Simulation summary

Compound	Space group	Case	Theory	Remark	Result
cesium scandium chloride (Cs2ScCl5)	P4/mmm, tetragonal	Zr_Sc, 1/4 substitution	TM	-	total spin moment ms of the cell 1 μ_B; highest spin magnetic moment among all atomic sites 0.560 μ_B
strontium zirconium lead oxide (Sr2ZrPbO6)	P2_1/c, monoclinic	Bi_Zr, 1/4 substitution	r²SCAN	-	total spin moment ms of the cell 0.999 μ_B; highest spin magnetic moment among all atomic sites 0.132 μ_B
cubic SrFeO3	-	Ta_Sr, 1/7 substitution	HSE06	-	total spin moment ms of the cell 31 μ_B; highest spin magnetic moment among all atomic sites 3.913 μ_B
weberite-type MgAg2InF7	-	Hg_In, 1/4 substitution	WC	-	total spin moment ms of the cell 1 μ_B; highest spin magnetic moment among all atomic sites 0.310 μ_B
O9 Te4	R-3, rhombohedral	Pd_Te (6-fold site), 1/8 substitution	r²SCAN+rVV10	-	total spin moment ms of the cell 1.999 μ_B; highest spin magnetic moment among all atomic sites 0.262 μ_B
Cs3Au2I	P4/mmm	Zn substituting for Au, 12.5% Zn	PBEsol	doubtful	total spin moment ms of the cell 0.409 μ_B; highest spin magnetic moment among all atomic sites 0.021 μ_B
hexagonal perovskite Ba5Ta4O15	-	Ir_Ta (3-fold site), 1/4 substitution	PBEsol+SOC	doubtful: the moment doesn't fit the electron count, so bands are partly filled on this k-mesh	total spin moment ms of the cell 1.056 μ_B; highest spin magnetic moment among all atomic sites 0.499 μ_B; maximum absolute m_orb over all atomic sites 0.057 μ_B
Cl4 Cs2 F2 Se1	I4/mmm, tetragonal	Al_Se, 1/4 substitution	r²SCAN+D3(BJ)-ATM	doubtful	total spin moment ms of the cell 0.500 μ_B; highest spin magnetic moment among all atomic sites 0.065 μ_B